[HSEsol] Ga5As4Sb (I-4m2, #119): calculated smallest direct gap = 0.910 eV
[HSE] NaAgHgSiSeTe3 (P1, #1): calculated smallest direct gap = 1.221 eV
[HSE12s] Cd3BeSe4 (R3m, #160): calculated smallest direct gap = 1.884 eV
[HSE] CdZn3Se2Te2 (R3m), +2.25% uniaxial strain along [11-20]: calculated smallest direct gap = 0.838 eV, energy relative to the unstrained cell = 2.472 meV/atom, uniaxial stress, positive in tension = 1.267 GPa
[DD-r2SCANH] Ca3HgZn2Te6 (P3m1, #156): calculated smallest direct gap = 1.745 eV
[HSE] Na4H2O2BrCl (Pm, #6), under uniaxial strain of -1% in the [010] direction: calculated smallest direct gap = 4.828 eV, energy relative to the unstrained cell = 0.299 meV/atom, uniaxial stress, positive in tension = -0.604 GPa
[HSE] TaCuSe2 (P63mc) (remark: doubtful): calculated smallest direct gap = 1.499 eV
[HSE] MgCdSeTe (R3m), on the lattice of MgZnSeTe: calculated smallest direct gap = 2.016 eV
[optB88-vdW] rhombohedral C3S, under uniaxial strain of -0.5% in the [0001] direction: calculated smallest direct gap = 3.389 eV
[SCAN] TiSi4C5 (P3m1, #156): calculated smallest direct gap = 1.782 eV
[r²SCAN] ZrTiSi2O8 (Immm, #71), at the lattice parameters of ZrTiGe2O8: calculated smallest direct gap = 1.667 eV
[rMGGAC] KHg2InSe4 (I222, #23), shear strain of +3% between the [100] and [010] directions (remark: doubtful: the run may have ended in a false, metastable or unconverged electronic or spin state): calculated smallest direct gap = 2.373 eV